| crystal | space group | system | functional | result |
|---|---|---|---|---|
| Mg₂Sn₅ | P4/mbm, No. 127 | - | DFT (PBEsol) | a-axis lattice constant 10.39 Å; lattice parameter c 3.238 Å; density 6.098 g/cm^3; average nearest-neighbor distance 3.099 Å; shortest nearest-neighbor distance 3.067 Å |
| TaMn₂Si | Fm3̄m, No. 225 | - | DFT (PBEsol) | a-axis lattice constant 5.808 Å |
| ZrAuGe₂ | P4/nmm, No. 129 | - | DFT (PBEsol) | a-axis lattice constant 3.897 Å; lattice parameter c 9.304 Å; density 10.19 g/cm^3; average nearest-neighbor distance 2.766 Å; shortest nearest-neighbor distance 2.748 Å |
| Au₃SnP₇ | P2₁/m, No. 11 | Te_P (site 3 of 4), 1 out of 28 | DFT (r2SCAN) | a-axis lattice constant 6.347 Å; lattice parameter b 11.17 Å; lattice parameter c 6.512 Å; average bond length at the dopant site (4 nearest neighbors) 2.663 Å; change in average atomic volume 2.187 % |
| Ga6Al2AsSb7 | Cm | - | DFT (r2SCAN) | a-axis lattice constant 29.24 Å; lattice parameter b 4.291 Å; lattice parameter c 7.423 Å; β angle of the conventional unit cell 104.7 ° |
| TiNi₂Al | P6₃/mmc, No. 194 | Zn_Al, 1 out of 8 | DFT (r2SCAN) | a-axis lattice constant 3.990 Å; lattice parameter c 7.569 Å; average bond length at the dopant site (6 nearest neighbors) 2.407 Å; change in average atomic volume -0.095 % |
| wurtzite-derived BeSiN₂ | - | Pt_Be, 1 out of 8 | hybrid DFT (HSE06) | a-axis lattice constant 5.018 Å; lattice parameter b 5.868 Å; lattice parameter c 4.728 Å; average bond length at the dopant site (4 nearest neighbors) 2.098 Å; change in average atomic volume 5.075 % |
| Ga₇AlP₃As₅ | Cm, No. 8 | S_As (site 4 of 5), 1 out of 10 | DFT (r2SCAN) | a-axis lattice constant 13.08 Å; lattice parameter b 3.991 Å; lattice parameter c 13.59 Å; average bond length at the dopant site (4 nearest neighbors) 2.449 Å; change in average atomic volume 0.078 % |